Crystal	System	Theory	Remark	E_t − E_v (+1/0), 4H-SiC [eV]	E_t − E_v (0/-1), 4H-SiC [eV]
B_Si substitutional defect near the nitrided SiO2/4H-SiC(11-20) interface	1.9 Å from interface 1, 4H-SiC side	HISS	one site in one model; the same calculation in HSE06 missed its lab check	0.40	1.08
H interstitial near the Al2O3/4H-SiC(0001) interface	2.5 Å into the 4H-SiC from interface 2, the C face, (000-1), of 4H-SiC against Al2O3, bonded to 1 C + 1 Si at charge +1, bonded to 1 C at charge -1	DFT-r2SCAN	one site in one model; a metastable level in HSE06; the same calculation in HSE06 missed its lab check	1.52	1.51